DFT results

Formula; Case; Method; Remark; Result
single Co adatom on bare CoSi2(111), ending in a Si-Co-Si trilayer; -; RPBE; the same calculation in r2SCAN+rVV10 missed its lab check on metal adatoms; adatom adsorption energy, E_ads = E(slab+atom) − E(slab) − E(atom) -4.875 eV
polar orthorhombic (Pca21) HfO2 with Yb on 6.25% of the cation sites and compensating vacancies on 1.56% of the O sites; stress-free, one quasi-random Hf30Yb2O63 cell, uniform polarization reversal with oxygen crossing the cation planes, through Pbcm; r2SCAN+rVV10; -; "average anion displacement during polarization switching, measured against the cations 0.701 angstrom; average effective charge carried by an anion during switching -2.03 e"
interstitial C at the coincidence interface of B20 CoSi(001) with N-terminated TiN(111); most favourable interstitial site, a single solute atom per 1.15 nm², 6:15 in-plane cell ratio, misoriented by 0°, TiN strained 1.5%/-2.4%; r2SCAN; "not checked against measurements; an idealized interface, with no sites tried inside the TiN; may not be fully relaxed; the host has moments that may be an artifact; the interface was relaxed in a higher electronic state"; segregation energy relative to an interstitial site in bulk CoSi (negative = favourable) -3.95 eV
oxygen outdiffusion at the niobium (110) surface; O coverage 1.6 nm⁻², lowest-energy subsurface site (depth ≤ 2.15 Å) → lowest-energy adsorption site; rev-vdW-DF2; -; "energy barrier for the entire pathway, neglecting zero-point vibrational energy 0.30 eV; barrier zero-point correction ΔZPE -0.02 eV; pre-exponential factor at 300 °C 6.5e+12 s⁻¹"
bare NiSi(010), in the setting Pnma, whose b is the shortest axis; "surface Si atom (bonded to 4 Ni and Si, and to Cl of the adsorbate; 0.1 Å above the adsorbate-free surface's top heavy atom) beside reacted MoOCl4 (split into Cl3MoO (on Ni and Si) and Cl (on Si)), coverage 0.89 per nm²"; RPBE ΔSCF on r2SCAN+rVV10 geometries; "its lab check passed, but had no case like this; the thin slab distorts; the surface is metastable, as it has a lower form; other products may be lower"; "binding energy Eb of the silicon 2p3/2 level with respect to the Fermi energy after calibration to one experimental line 99.84 eV; EB(Si 2p3/2) − EB(substrate Si 2p3/2) 0.17 eV"
H-terminated Si(111) with one H per top-layer Si atom; etch step (*Si)GeI3 + H(g) → *Si• + GeHI3(g) (H• breaking the last Ge-Si back bond, from the Ge side), surface area of 1.15 nm² per cell; rev-vdW-DF2//r2SCAN+rVV10; "not checked against measurements; its electronic state is in doubt"; "energy change from the separated reactants to the products as adsorbed, desorption not included -0.98 eV; desorption energy (E_des) of the gas-phase product 0.42 eV"
antipolar o-Hf0.5Zr0.5O2 (011) film (Pbca, freestanding, 8 cation layers thick); indices in the a, b, c = 10.0, 5.2, 5.1 Å setting, Hf/Zr alternating plane by plane, adsorbate-free; r2SCAN+rVV10; not checked against measurements; "separation of cation layers 1 and 2 (layer 1 at the face with the higher vacuum level) 1.625 angstrom; separation of cation layers 2 and 3 (layer 1 at the face with the higher vacuum level) 1.888 angstrom; separation of cation layers 3 and 4 (layer 1 at the face with the higher vacuum level) 1.815 angstrom; separation of cation layers 4 and 5 (layer 1 at the face with the higher vacuum level) 1.826 angstrom; separation of cation layers 5 and 6 (layer 1 at the face with the higher vacuum level) 1.811 angstrom; separation of cation layers 6 and 7 (layer 1 at the face with the higher vacuum level) 1.882 angstrom"
the gas-phase dissociation NEtMe → C2H5 + NMe; parent molecule: ethylmethylaminyl radical; r2SCAN-D4//ωB97X-D3(BJ); not checked against measurements; bond dissociation energy (BDE) at 0 K 2.87 eV
interstitial Mg in p-OSG (SiCOH), CH3/Si = 2/3; q = +1, ensemble mean over amorphous models, lowest-energy site in each; r2SCAN; the glass is a bond-switching model; "Bader charge of Mg 1.06 e; total spin magnetic moment 1 μB"
amorphous SiO2 with 4.1 OH per nm²; "band of the O-H stretch of hydrogen-bonded OH bonded to Si (the highest in wavenumber of 3 such; one mode per cell) at the reacting site before the step O-H* + O-SiMe2(NMe2)* → (O)2SiMe2* + HNMe2 (earlier: SiMe2(NMe2)2 binds at O-H and loses NMe2 as HNMe2), 1.5 nm² cell"; r2SCAN+rVV10; "such values missed their lab check in r2SCAN+rVV10; one small patch, and a learned potential made the glass"; "harmonic vibrational frequency 3674 1/cm; harmonic band position after H → D exchange 2674 1/cm"
2H-molybdenum disulfide; K_Mo defect; DD-RSH-CAM; not converged with the cell's size; "acceptor ionization energy (0/1−) 0.31 eV; charge-state transition level (0/1−) under the CBM 1.15 eV"
gaseous CrCl2⁺; quartet, cation of: chromium dichloride; ωB97X-D3(BJ); -; zero point energy (ZPE) 0.071 eV
C2HF3O2 in aqueous solution; "singlet, protonated at carboxyl O; ligand, in any protonation state: trifluoroacetate"; ωB97M-V/SMD//B3LYP-D4 with no outer waters; -; "partial charge on the most negative donor atom from intrinsic atomic orbital analysis -0.54 e; intrinsic atomic orbital (IAO) charge of the most positive hydrogen 0.449 e"
antiperovskite Y3InC; r2SCAN lattice parameters and atomic positions; LAK + Boltzmann transport with a constant mean free path; "the same calculation in r2SCAN missed its lab check; its Fermi surface is small, so slight doping could change this greatly"; normal Hall coefficient at 295 K (low field, negative for n-type conduction) -159 ×10⁻¹⁰ m³/C
bare W(110); "reaction MoO2(acac)2 → C10H13MoO6* + H* (by C-H scission; MoO2(acac)2 = bis(acetylacetonato)dioxomolybdenum), 1.48 nm² cell, gas at 10 Pa"; transition-state theory on optB88-vdW//r2SCAN+rVV10; "r2SCAN+rVV10 missed its lab check on sticking probabilities; other bonds change too; the adsorbed molecule has a nearly broken bond"; lg(k/s⁻¹) for the reaction starting from the adsorbed state, 250 °C 12.7
baddeleyite-type hafnium oxide; W_Hf defect, spin-polarized, total moment 2 μB at charge state -2 and 1 μB at charge state -3, not the lowest-energy structure but a metastable one at charge state -3; DD-r2SCAN; "one charge is never the lowest (negative U); the same atoms are lower as another defect"; "charge-state transition level (2−/3−) referenced to the VBM 6.30 eV; charge-state transition level (2−/3−) under the CBM 0.28 eV"